DFT results

zircon-type yttrium arsenate (space group I41/amd, no. 141), uniaxial strain ε = +1.6% along [100] / PBE0@PBE / calculated electronic band gap: 6.4 eV